When Nb diffusing by the vacancy mechanism in Ni<sub>3</sub>Si (space group Pm-3m, no. 221) (on the Ni sublattice, in a pair with one Ni vacancy) is calculated with optB86b-vdW on r2SCAN geometries (remark: not checked against measurements; an upper bound; activation energies built on it missed their lab check), the E<sub>m</sub> (3D) is 0.96 eV and the highest saddle-point energy for solute jumps, relative to the most stable solute–vacancy pair is 0.29 eV.
When migration of the Ca interstitial in cubic AsB (space group F-43m, no. 216) (path: the lowest for long-range travel, charge +2) is calculated with PBEsol (remark: not checked against measurements), the migration energy ΔE<sub>m</sub> is 2.27 eV, the migration volume (positive if pressure raises the barrier) is 2.9 Å³, the rate of change of the diffusion barrier with equibiaxial tensile strain in the (001) plane is -38 meV/%, the smallest signed change in migration barrier per unit tensile strain over all orientations, uniaxial stress along [110] is -113 meV/% and the maximum strain derivative of the migration barrier over orientations, uniaxial stress along [110] (tensile strain positive) is 76 meV/%.
When diffusion of the Si vacancy along the coincidence interface of Si-terminated CoSi2(111) with N-terminated wurtzite AlN(000-1) (lattices matched 9:13 by surface cells, in-plane rotation 13.9°, AlN lattice strained to fit by 0.7% and 0.7%) is calculated with r2SCAN (remark: this method missed its lab check; an idealized interface), the E<sub>m</sub> along [-101] is 1.90 eV, the E<sub>m</sub> along [1-21] is 1.90 eV, the lowest-direction migration energy relative to bulk is -0.01 eV and the migration barrier in the easiest direction minus the bulk's, plus the segregation energy is -1.99 eV.
We ran PBEsol on in-plane diffusion of the N interstitial within the (131) twin boundary in C54 TiSi<sub>2</sub> (with a the shortest axis and c the longest) (remark: not checked against measurements) and found that its E<sub>m</sub> along [10-1] is 1.67 eV, its activation energy for in-plane migration normal to [10-1] is 1.82 eV, its lowest-direction migration energy relative to bulk is 0.86 eV and its migration barrier in the easiest direction minus the bulk's, plus the segregation energy is -0.24 eV.
We ran PBEsol on r2SCAN geometries on migration of the W interstitial in AlCV<sub>2</sub> (space group P6<sub>3</sub>/mmc, no. 194) (remark: not checked against measurements; a structure wasn't relaxed in its final electronic state) and found that its E<sub>m</sub> in the (001) plane is 1.09 eV, its upper bound on the 3D migration barrier is 4.44 eV, its highest saddle-point energy along the W diffusion path relative to bulk W is 5.87 eV, its energy of the true interstitial relative to the lowest-energy configuration, in which it occupies a host site is 0.34 eV and its direct interstitial hopping barrier (no intermediate substitutional configuration) is 0.94 eV.
We ran r2SCAN on Na diffusing by the vacancy mechanism in CZr (space group Fm-3m, no. 225) (on the Zr sublattice, in a pair with one Zr vacancy) (remark: not checked against measurements; activation energies built on it missed their lab check) and found that its E<sub>m</sub> (3D) is 5.49 eV and its highest saddle-point energy for solute jumps, relative to the most stable solute–vacancy pair is 4.92 eV.
When diffusion of the pair of substitutional S and a vacancy on Ni sites along the (011) twin boundary in MnP-type NiSi is calculated with PBEsol (remark: not checked against measurements; a path might leave an antisite behind), the E<sub>m</sub> along [100] is 2.29 eV, the lowest-direction migration energy relative to bulk is 0.32 eV and the migration barrier in the easiest direction minus the bulk's, plus the segregation energy is -0.38 eV.
We ran RPBE on r2SCAN geometries on Re diffusing by the vacancy mechanism in B<sub>2</sub>Hf (space group P6/mmm, no. 191) (on the Hf sublattice, in a pair with one Hf vacancy) (remark: not checked against measurements; activation energies built on it missed their lab check) and found that its E<sub>m</sub> in the (001) plane is 5.78 eV, its upper bound on the 3D migration barrier is 8.60 eV and its highest saddle-point energy for solute jumps, relative to the most stable solute–vacancy pair is 5.69 eV.
When Cr diffusing by the vacancy mechanism in NNb (space group P-6m2, no. 187) (on the Nb sublattice, in a pair with one Nb vacancy) is calculated with optB86b-vdW on r2SCAN geometries (remark: not checked against measurements; activation energies built on it missed their lab check), the E<sub>m</sub> in the (001) plane is 2.69 eV, the upper bound on the 3D migration barrier is 3.27 eV and the highest saddle-point energy for solute jumps, relative to the most stable solute–vacancy pair is 1.93 eV.
We ran PBEsol on r2SCAN geometries on migration of the Au interstitial in IrO<sub>2</sub> (space group P4<sub>2</sub>/mnm, no. 136) (remark: not checked against measurements; a structure wasn't relaxed in its final electronic state) and found that its E<sub>m</sub> along [001] is 0.05 eV, its E<sub>m</sub> (3D) is 2.02 eV and its highest saddle-point energy along the Au diffusion path relative to bulk Au is 7.19 eV.
We ran HSE06 on r2SCAN geometries on Ru diffusing by the vacancy mechanism in CHf (space group Fm-3m, no. 225) (on the C sublattice, in a pair with one C vacancy) (remark: not checked against measurements; a hybrid on so coarse a k-mesh is unreliable in a metal; activation energies built on it missed their lab check) and found that its E<sub>m</sub> (3D) is 2.65 eV.
When Ca migration by the vacancy mechanism in Ru (space group P63/mmc) (on Ru's site, paired with a vacancy of Ru) is calculated with PBEsol on r2SCAN geometries (remark: not checked against measurements), the E<sub>m</sub> (3D) is 2.40 eV and the binding energy of the solute–vacancy pair (positive values mean binding) is 0.88 eV.
When migration of the Pt interstitial in CMo (space group P-6m2, no. 187) is calculated with RPBE on r2SCAN geometries (remark: not checked against measurements), the E<sub>m</sub> in the (001) plane is 1.63 eV, the E<sub>m</sub> (3D) is 3.09 eV, the highest saddle-point energy along the Pt diffusion path relative to bulk Pt is 11.14 eV, the energy of the true interstitial relative to the lowest-energy configuration, in which it occupies a host site is 1.18 eV and the direct interstitial hopping barrier (no intermediate substitutional configuration) is 2.23 eV.
We ran r2SCAN on Pd migration by the interstitial mechanism in MoP (space group P-6m2) (remark: not checked against measurements) and found that its E<sub>m</sub> along [001] is 1.91 eV, its E<sub>m</sub> (3D) is 1.92 eV and its highest saddle-point energy along the Pd diffusion path relative to bulk Pd is 7.03 eV.
We ran HSE06 on migration of the Mn interstitial in rhombohedral perovskite AlLaO<sub>3</sub> (path: the lowest for long-range travel, charge +2) (remark: not checked against measurements) and found that its migration energy ΔE<sub>m</sub> is 2.49 eV.
When Sb diffusing by the vacancy mechanism in Rh (space group Fm-3m, no. 225) (on the Rh sublattice, in a pair with one Rh vacancy) is calculated with RPBE on r2SCAN geometries (remark: not checked against measurements), the E<sub>m</sub> (3D) is 1.80 eV, the highest saddle-point energy for solute jumps, relative to the most stable solute–vacancy pair is 0.80 eV and the binding energy of the solute–vacancy pair (positive values mean binding) is 0.45 eV.
When diffusion of the pair of substitutional As and a vacancy on Si sites along the (103)[010] symmetric tilt grain boundary in C11b WSi2 is calculated with RPBE (remark: not checked against measurements), the E<sub>m</sub> along [010] is 1.57 eV, the E<sub>m</sub> along [-301] is 2.01 eV, the lowest-direction migration energy relative to bulk is 0.65 eV and the migration barrier in the easiest direction minus the bulk's, plus the segregation energy is -0.38 eV.
When Mg migration by the vacancy mechanism in zinc-blende ZnS (space group F-43m) (path: the lowest for long-range travel, on Zn's site, paired with a vacancy of Zn, charge -2) is calculated with r2SCAN (remark: not checked against measurements), the migration energy ΔE<sub>m</sub> is 1.32 eV.
We ran r2SCAN on in-plane migration of the F interstitial along the Σ5 (310)[001] symmetric tilt boundary of CsCl-structure NiAl (remark: not checked against measurements; a path might leave an antisite behind) and found that its E<sub>m</sub> along [1-30] is 1.58 eV, its lowest-direction migration energy relative to bulk is 0.43 eV and its migration barrier in the easiest direction minus the bulk's, plus the segregation energy is -1.84 eV.
When La diffusing by the vacancy mechanism in NTa<sub>2</sub> (space group P-31m, no. 162) (on the Ta sublattice, in a pair with one Ta vacancy) is calculated with r2SCAN (remark: not checked against measurements; activation energies built on it missed their lab check), the E<sub>m</sub> in the (001) plane is 4.43 eV, the upper bound on the 3D migration barrier is 4.79 eV and the highest saddle-point energy for solute jumps, relative to the most stable solute–vacancy pair is 4.43 eV.
When Ag migration by the interstitial mechanism in rutile SnO2 (space group P42/mnm) (path: the lowest for long-range travel along one line, charge +1) is calculated with HSE06 (remark: not checked against measurements), the migration energy ΔE<sub>m</sub> is 0.13 eV, the migration volume (positive if pressure raises the barrier) is 1.1 Å³, the rate of change of the diffusion barrier with equibiaxial tensile strain in the (001) plane is -28 meV/%, the smallest signed change in migration barrier per unit tensile strain over all orientations, uniaxial stress along [100] is -17 meV/% and the maximum strain derivative of the migration barrier over orientations, uniaxial stress along [100] (tensile strain positive) is 5 meV/%.
When diffusion of the pair of substitutional Ru and a vacancy on Rh sites in bulk CsCl-type RhAl is calculated with PBEsol (remark: not checked against measurements), the activation barrier for migration is 4.12 eV.
We ran RPBE on r2SCAN geometries on migration of the Os interstitial in Si<sub>2</sub>Ta (space group P6<sub>2</sub>22, no. 180) (remark: not checked against measurements) and found that its E<sub>m</sub> along [001] is 2.08 eV, its E<sub>m</sub> (3D) is 2.18 eV and its highest saddle-point energy along the Os diffusion path relative to bulk Os is 5.27 eV.
When Mo diffusing by the vacancy mechanism in Al (space group Fm-3m, no. 225) (on the Al sublattice, in a pair with one Al vacancy) is calculated with RPBE on r2SCAN geometries (remark: not checked against measurements), the E<sub>m</sub> (3D) is 2.10 eV, the highest saddle-point energy for solute jumps, relative to the most stable solute–vacancy pair is 2.10 eV and the binding energy of the solute–vacancy pair (positive values mean binding) is -0.05 eV.
We ran RPBE on r2SCAN geometries on migration of the W interstitial in NTa (space group P-62m, no. 189) (remark: not checked against measurements) and found that its E<sub>m</sub> in the (001) plane is 2.12 eV and its E<sub>m</sub> (3D) is 2.36 eV.
When Al migration by the interstitial mechanism in cubic Y2O3 (space group Ia-3) (path: the lowest for long-range travel, charge +1) is calculated with PBEsol (remark: not checked against measurements), the migration energy ΔE<sub>m</sub> is 0.84 eV.
We ran PBEsol on diffusion of the Cr<sub>Ni</sub>-V<sub>Ni</sub> complex in Ni (path: the lowest for long-range travel) and found that its migration energy ΔE<sub>m</sub> is 1.15 eV.
We ran PBEsol on r2SCAN geometries on Pt diffusing by the vacancy mechanism in W (space group Pm-3n, no. 223) (on the W sublattice, in a pair with one W vacancy) (remark: not checked against measurements) and found that its E<sub>m</sub> (3D) is 3.50 eV, its highest saddle-point energy for solute jumps, relative to the most stable solute–vacancy pair is 2.95 eV and its binding energy of the solute–vacancy pair (positive values mean binding) is 0.38 eV.
We ran PBEsol on diffusion of the pair of substitutional As and a vacancy on Si sites along the Σ5 (001) twist grain boundary in diamond-cubic Si (charge 0) (remark: not checked against measurements; the saddle's electronic state is unsure) and found that its E<sub>m</sub> along [310] is 1.75 eV, its lowest-direction migration energy relative to bulk is 0.79 eV and its migration barrier in the easiest direction minus the bulk's, plus the segregation energy is -0.96 eV.
When migration of the vanadium interstitial in RhSi (space group Pnma, no. 62) (lattice parameters b < a < c) is calculated with optB86b-vdW on r2SCAN geometries (remark: not checked against measurements), the E<sub>m</sub> along [010] is 0.88 eV, the E<sub>m</sub> in the (100) plane is 0.88 eV, the E<sub>m</sub> (3D) is 1.24 eV and the highest saddle-point energy along the V diffusion path relative to bulk V is 3.82 eV.
We ran optB86b-vdW on r2SCAN geometries on Re diffusing by the vacancy mechanism in RuTi (space group Pm-3m, no. 221) (on the Ti sublattice, in a pair with one Ti vacancy) (remark: not checked against measurements; activation energies built on it missed their lab check) and found that its E<sub>m</sub> (3D) is 3.51 eV and its highest saddle-point energy for solute jumps, relative to the most stable solute–vacancy pair is 3.51 eV.
When migration of the Pt interstitial in Pd<sub>2</sub>Si (space group P-62m, no. 189) is calculated with RPBE on r2SCAN geometries (remark: not checked against measurements; the whole cell distorts, so it may depend on the cell's size), the E<sub>m</sub> (3D) is 1.45 eV, the highest saddle-point energy along the Pt diffusion path relative to bulk Pt is 1.56 eV and the direct interstitial hopping barrier (no intermediate substitutional configuration) is 2.06 eV.